{"formula": "CrS6Ta2", "sg": "C2/m, #12", "xc": "rVV10", "density of states N(E) averaged over approximately E_F ± 0.4 eV [states/eV per atom]": 0.304, "spin polarization ratio near the Fermi energy [%]": -44.54, "largest on-site spin moment [μB]": 2.367}
{"formula": "Au3Ba2Si", "sg": "Pmm2, #25", "xc": "r²SCAN+SOC", "density of states N(E) averaged over approximately E_F ± 0.4 eV [states/eV per atom]": 0.518}
{"formula": "MnNbPd14", "sg": "P4/mmm, #123", "case": "In substitutional on Pd (In_Pd) (site 1 of 5), 1 of 28 replaced", "xc": "TASK", "density of states N(E) averaged over approximately E_F ± 0.4 eV [states/eV per atom]": 0.797, "spin polarization ratio near the Fermi energy [%]": -5.88, "total magnetization of the cell [μB]": 9.594, "largest on-site spin moment [μB]": 4.303}
{"formula": "Rh12ScZr3", "sg": "P4/mmm, #123", "xc": "PBEsol", "density of states N(E) averaged over approximately E_F ± 0.4 eV [states/eV per atom]": 0.917}
{"formula": "IrPtW2", "sg": "P4/mmm, #123", "case": "neutral B interstitial (B_i), 36-atom host supercell", "xc": "r2SCAN", "density of states N(E) averaged over approximately E_F ± 0.4 eV [states/eV per atom]": 0.581}
{"formula": "corundum-type O3V2", "sg": "R-3c, #167", "xc": "TM", "density of states N(E) averaged over approximately E_F ± 0.4 eV [states/eV per atom]": 0.585, "spin polarization ratio near the Fermi energy [%]": 75.28, "largest on-site spin moment [μB]": 1.857, "experiment": "ordered moment 1.2 μB (for V)"}
{"formula": "As3La8Se5", "sg": "R-3m, #166", "case": "Br substitutional on Se (Br_Se) (site 1 of 3), 1 of 10 replaced", "xc": "HSE06", "density of states N(E) averaged over approximately E_F ± 0.4 eV [states/eV per atom]": 0.392}
{"formula": "InNb5", "sg": "P4/mmm, #123", "xc": "mBEEF", "density of states N(E) averaged over approximately E_F ± 0.4 eV [states/eV per atom]": 0.816}
{"formula": "Ge3Pt4SiY2", "sg": "P-4m2, #115", "case": "neutral Si-on-Pt antisite (Si_Pt) (site 2 of 3), 30-atom host supercell", "xc": "HSE06", "density of states N(E) averaged over approximately E_F ± 0.4 eV [states/eV per atom]": 0.302}
{"formula": "PS3Se4Y8", "sg": "R-3m, #166", "case": "neutral missing S atom (v_S), 32-atom host supercell", "xc": "BEEF-vdW", "density of states N(E) averaged over approximately E_F ± 0.4 eV [states/eV per atom]": 0.439}
{"formula": "Ba2SbTe5", "sg": "I4mm, #107", "case": "Sn substitutional on Sb (Sn_Sb), 1 of 4 replaced", "xc": "optB88-vdW", "density of states N(E) averaged over approximately E_F ± 0.4 eV [states/eV per atom]": 0.261}
{"formula": "MoTa3W2", "sg": "Pm, #6", "case": "neutral missing W atom (v_W) (8-fold site), 36-atom host supercell", "xc": "HSE06", "density of states N(E) averaged over approximately E_F ± 0.4 eV [states/eV per atom]": 0.691}
{"formula": "Cu2HfPdSc2Zn3", "sg": "Amm2, #38", "xc": "PBEsol", "density of states N(E) averaged over approximately E_F ± 0.4 eV [states/eV per atom]": 0.743, "energy of mixing ΔE_mix (reference states: Hf3PdCu2Zn3 and Sc3PdCu2Zn3, both in space group P-62m) [meV/atom]": 3.375}
{"formula": "AgGe4La2Pd3", "sg": "C222, #21", "case": "Ga substitutional on Ge (Ga_Ge) (site 1 of 3), 1 of 12 replaced", "xc": "HSE06", "density of states N(E) averaged over approximately E_F ± 0.4 eV [states/eV per atom]": 0.380}
{"formula": "LaRh6Se8", "sg": "R-3, #148", "case": "P substitutional on Se (P_Se) (3-fold site), 1 of 16 replaced", "xc": "r²SCAN-L", "density of states N(E) averaged over approximately E_F ± 0.4 eV [states/eV per atom]": 0.469}
{"formula": "Au2BaSn", "sg": "P63/mmc, #194", "case": "Cu substitutional on Au (Cu_Au), doped with 25% copper", "xc": "vdW-DF-cx", "density of states N(E) averaged over approximately E_F ± 0.4 eV [states/eV per atom]": 0.449}
{"formula": "AlPd4Sr2Zn3", "sg": "P-4m2, #115", "case": "neutral missing Zn atom (v_Zn) (4-fold site), 30-atom host supercell", "xc": "r2SCAN", "density of states N(E) averaged over approximately E_F ± 0.4 eV [states/eV per atom]": 0.351}
{"formula": "Br6Cs2Ta", "sg": "Fm-3m, #225", "case": "neutral interstitial Ta (Ta_i), 36-atom host supercell", "xc": "rMS-RPBEl", "density of states N(E) averaged over approximately E_F ± 0.4 eV [states/eV per atom]": 0.654}
{"formula": "Zr3Nb2MoN6", "sg": "P3m1", "xc": "PBEsol", "density of states N(E) averaged over approximately E_F ± 0.4 eV [states/eV per atom]": 0.399}
{"formula": "AuIn2Pd", "sg": "P4/mmm, #123", "case": "Pt substitutional on Pd (Pt_Pd), 1 of 8 replaced", "xc": "HSE06", "density of states N(E) averaged over approximately E_F ± 0.4 eV [states/eV per atom]": 0.222}
{"formula": "RuSn4Zn", "sg": "I4/mcm, #140", "case": "neutral Ru-on-Zn antisite (Ru_Zn), 24-atom host supercell", "xc": "r2SCAN", "density of states N(E) averaged over approximately E_F ± 0.4 eV [states/eV per atom]": 0.299}
{"formula": "RhIr2Te6", "sg": "C2/m", "case": "Sb substituting for Ir, 1 in 12", "xc": "HSE06", "density of states N(E) averaged over approximately E_F ± 0.4 eV [states/eV per atom]": 0.249}
{"formula": "As4Ca3Cu2Mn2", "sg": "P-3m1, #164", "case": "Ge substitutional on As (Ge_As) (3-fold site), 1 of 12 replaced", "xc": "r2SCAN", "density of states N(E) averaged over approximately E_F ± 0.4 eV [states/eV per atom]": 0.126, "total magnetization of the cell [μB]": 0.006, "largest on-site spin moment [μB]": 4.161}
{"formula": "Bi2Ge2MgPt7", "sg": "Fmmm, #69", "case": "Al substitutional on Ge (Al_Ge), 1 of 4 replaced", "xc": "HSE06", "density of states N(E) averaged over approximately E_F ± 0.4 eV [states/eV per atom]": 0.409}